Crystal & Symmetry & Case & measured & Method & Remark & Result \\
\hline
InAl5Sb6 & Pmm2 & - & - & GGA-PBEsol & - & longitudinal wave velocity of the polycrystalline aggregate 4.427 km s⁻¹; transverse sound velocity v$_{t}$ of the polycrystalline aggregate 2.468 km s⁻¹; elastic-constant Debye temperature T$_{D}$ 263.3 K \\
ordered Hg$_{0.5}$Zn$_{0.5}$S & No. 186 & P = 4.5 GPa & - & PBE+U & - & electron effective mass 0.10 m₀ \\
SrSnO3 & Imma & - & SrSnO3 (Pnma): optical gap = 3.88 eV (298 K, direct allowed transition, undoped, UV-visible absorption) & GGA-PBEsol & - & calculated VBM–CBM gap 1.90 eV \\
PbZnSe2 & P3m1 & - & - & LDA & doubtful: it includes the strain energy of another functional's geometry & enthalpy of formation -0.36 eV per atom \\
zinc-blende GaSb & F-43m & - & - & GGA-PBEsol & - & mean atomic volume 28.5 Å³ per atom \\
RhCuAl$_{4}$ & No. 97 & +1% axial strain in the [110] direction & - & rSCAN & - & DOS near E$_{F}$ (about ±0.2 eV) 0.371 states/eV per atom \\
orthorhombic zinc silicon nitride & - & +3% axial strain in the [010] direction & - & PET-OMAD-S (machine-learned potential) & - & E$_{strain}$ 7.943 meV atom⁻¹; uniaxial stress (tension positive) 8.038 GPa \\
Sc$_{2}$InN$_{3}$ & No. 71 & -3.6% axial strain in the [100] direction & - & r²SCAN & - & directionally averaged hole effective mass (harmonic mean) 0.556 m₀; E$_{strain}$ 18.97 meV atom⁻¹; uniaxial stress (tension positive) -14.66 GPa \\
NaCrMoS$_{4}$ & No. 10 & - & - & GGA-PBEsol & doubtful & calculated VBM–CBM gap 0.00 eV \\
BiGaTe$_{3}$ & - & two-dimensional structure & - & WC & doubtful & E$_{vac}$ − E$_{VBM}$ 4.25 eV \\
SrCaSn2O6 & P4/mmm & - & - & rigid-ion Morse (force field) & without LO-TO splitting & top zone-centre optical mode 836 1/cm \\
Bi$_{2}$VAsO$_{8}$ & No. 82 & - & - & GGA-PBE & - & electron effective mass 2.31 m₀ \\
CuPt-ordered Ga$_{0.5}$Al$_{0.5}$As & - & under biaxial strain of +3.6% in the (0001) plane & - & GGA-PBE & - & strain along the (0001) plane normal -1.517 % \\
WTi$_{2}$VO$_{8}$ & No. 6 & - & - & HSE & - & net spin moment 0.17 Bohr magnetons per atom \\
A15 Zr$_{3}$Au & No. 223 & (110) plane strained biaxially by +2%, remaining dimensions unchanged & - & PET-OMat-S (machine-learned potential) & - & E$_{strain}$ 13.73 meV atom⁻¹; average in-plane stress (σ$_{xx}$ + σ$_{yy}$)/2 (tensile > 0) 5.030 GPa \\
ordered AlAs$_{0.75}$P$_{0.25}$ & No. 215 & - & - & GW (G0W0 from PBE) & - & calculated direct band gap 1.912 eV \\
Zr$_{4}$C$_{3}$N & No. 166 & under biaxial strain of -1.5% in the (0001) plane & - & vdW-DF2 & - & DOS near E$_{F}$ (about ±0.2 eV) 0.180 states/eV per atom; E$_{strain}$ 8.884 meV atom⁻¹; average in-plane stress (σ$_{xx}$ + σ$_{yy}$)/2 (tensile > 0) -7.105 GPa \\
ordered MoS$_{0.5}$Se$_{1.5}$ & - & two-dimensional structure & - & r²SCAN & - & calculated VBM–CBM gap 1.70 eV \\
La$_{4}$Ni$_{3}$Sn$_{8}$ & No. 25 & - & - & GGA-PBE & - & enthalpy of formation -0.66 eV per atom \\
MoSTe & - & two-dimensional structure, in-plane ε$_{xx}$ = ε$_{yy}$ = -1% & - & GGA-PBE & without LO-TO splitting & top zone-centre optical mode 407 1/cm \\
ZrTaNbN3 & Imm2 & +2.4% biaxial strain in the (001) plane & - & r²SCAN & - & cell parameter a 3.221 Å; lattice parameter b 4.548 Å; c-axis length 9.355 Å; density ρ 9.864 g/cm^3; average nearest-neighbor distance 2.217 Å; shortest N–neighbor distance in the first coordination shell 2.173 Å \\
MoAsI & R3m & +2% uniaxial strain along [1-100] & - & r2SCAN+rVV10 & - & DOS near E$_{F}$ (about ±0.2 eV) 0.221 states/eV per atom; average Fermi velocity 3.466 10⁵ m/s \\
Cs2BrI & P4/mmm & -0.5% biaxial strain in the (001) plane & - & GGA-PBE & - & static relative permittivity 9.5 \\
NaLiTaNbO$_{6}$ & No. 146 & under biaxial strain of -0.75% in the (0001) plane & - & vdW-DF-cx & - & directionally averaged hole effective mass (harmonic mean) 2.314 m₀; E$_{strain}$ 0.910 meV atom⁻¹; average in-plane stress (σ$_{xx}$ + σ$_{yy}$)/2 (tensile > 0) -1.761 GPa \\